[DFT-r2SCAN] a-Al0.8Hf0.2O1.6 on a GaN substrate (remark: a learned potential made the glass): density of the dielectric = 4.668 g/cm³, ε_∞ of the gate dielectric = 3.088
[DFT-r2SCAN] a-Ti0.8La0.2O1.9 on a 4H-SiC substrate (remark: a learned potential made the glass): density of the dielectric = 4.025 g/cm³, ε_∞ of the gate dielectric = 4.558
[DFT-r2SCAN] a-Al0.8Ta0.2O1.7 on a 4H-SiC substrate (remark: a learned potential made the glass): density of the dielectric = 4.182 g/cm³, ε_∞ of the gate dielectric = 2.951
[DFT-r2SCAN] a-Al0.6Ca0.4O1.3 on a Ge substrate (remark: a learned potential made the glass; this method failed its lab check): density of the dielectric = 2.822 g/cm³, ε_∞ of the gate dielectric = 2.763
[DFT-r2SCAN] a-Al0.9La0.1O1.5 on a GaN substrate (remark: a learned potential made the glass): density of the dielectric = 3.393 g/cm³, ε_∞ of the gate dielectric = 2.827
[DFT-r2SCAN] amorphous Sc0.9Hf0.1O1.55 on Si (remark: a learned potential made the glass; this method failed its lab check): density of the dielectric = 4.372 g/cm³, ε_∞ of the gate dielectric = 4.214
[DFT-r2SCAN] a-Al0.7Zn0.3O1.35 on a GaN substrate (remark: a learned potential made the glass): density of the dielectric = 3.555 g/cm³, ε_∞ of the gate dielectric = 2.878
[DFT-r2SCAN] a-Ti0.8Si0.2O2 on a 4H-SiC substrate (remark: a learned potential made the glass): density of the dielectric = 2.712 g/cm³, ε_∞ of the gate dielectric = 3.551